DFT results

r²SCAN, averaged at 300 K gives PbCu2O2 in C2/c an average hole effective mass of 2.31 m_e.

perturbation theory for the dielectric response (r²SCAN) predicts that MgTeSe in P213 has a high-frequency dielectric constant ε∞ used in the polaron model of 7.88.